First-principles data

Compound, Space group, Functional, Remark, ΔH_f [eV/atom], expt.
VPO₅, C2/c, GGA-PBEsol, -, -2.27, VPO5 (phase not stated): formation enthalpy -1658.5 kJ/mol (298 K)
LaRuOsSi₂, I4̄m2, AM05, doubtful: it includes the strain energy of another functional's geometry, -0.79, -
Ti4Ru2NiAl9, P4mm, BEEF-vdW, -, -0.44, -
GaAl₆Sb₄As₃, R3m, BEEF-vdW, doubtful: it includes the strain energy of another functional's geometry, -0.25, -
CsSrCaO₆I, R3, GGA-PBEsol, doubtful: two programs disagree under PBEsol, -1.84, -
AuCuIn, P-6m2, PET-OMat-S (machine-learned potential), -, -0.01, -
AuZn₅Ga₄, R3̄m, PET-MAD-S 1.6 (machine-learned potential), -, 0.03, -
Co₃C, R3̄c, GGA-PBEsol, -, 0.07, Co3C (Pnma): formation enthalpy 16.511 kJ/mol (298 K)
SrIn5O8, F-43m, N12, -, -1.67, -
ZnSnO₃, Amm2, RPA@r2SCAN, doubtful: it includes the strain energy of another functional's geometry, -1.53, -
Ge3Sn4, R3c, SCAN, doubtful: it includes the strain energy of another functional's geometry, 0.22, -
Mn3Ga2Si, Cmmm, r2SCAN+rVV10, -, -0.23, -